First-principles data

DD-r2SCANH with spin-orbit coupling predicts that AgZn2AlSe4 (space group I-42m) has a calculated energy gap of 2.54 eV.
hybrid DFT (HSE06) gives ScSbO4 (space group I-4m2) a calculated energy gap of 4.55 eV.